When BaSi3 (P2_1/m, no. 11) is calculated with r²SCAN+rVV10, the magnetic moment is 0.0 μB/atom.
When ordered Na0.5Li0.5NbO3 (R3, no. 146) is calculated with r²SCAN, the density is 4.54 g/cm³, the energy above competing phases is 17 meV/atom and the cohesive energy is 6.01 eV/atom.
We ran r²SCAN on sodalite-type Al6Sr4O12Te and found that its volume is 18 Å³/atom.
When ilmenite-type SnTiO3 (R-3, no. 148) is calculated with DFT-LDA, the volume is 15 Å³/atom.
We ran r²SCAN on NaTe2O6 (C2/m, no. 12) (remark: without LO-TO splitting) and found that its highest zone-center phonon is 768 cm-1.
We ran r²SCAN+rVV10 on bismuth telluroiodide (Pnma, no. 62) and found that its volume is 37 Å³/atom.
When AuCu3-type In3Sc is calculated with r²SCAN+rVV10, the calculated band gap is 0.0 eV.
We ran r²SCAN+rVV10 on Tl3AsS3 (R3m, no. 160) and found that its magnetic moment is 0.0 μB/atom.
We ran PBE+D3 on niobium dioxide chloride (Pnma, no. 62) and found that its electronic permittivity is 4.23, its lowest optical vibration at Γ is 18 cm⁻¹, its highest vibration at Γ, with the longitudinal shift is 917 cm⁻¹, its total width of the hyperbolic ranges is 585 cm⁻¹ and its lowest polar vibration is 129 cm⁻¹.
We ran PBEsol with the coupling to phonons on Cu3Ta2Ti2 (P6/mmm, no. 191) and found that its Sommerfeld coefficient γ is 27.46 mJ/(mol K²).
We ran r²SCAN+rVV10 on ordered InI0.5Br0.5 (Fm-3m, no. 225) and found that its density is 5.46 g/cm³, its energy above competing phases is 64 meV/atom and its cohesive energy is 2.62 eV/atom.
When ScBa2HO3 (I4mm, no. 107) is calculated with HSE, the calculated band gap is 5.0 eV.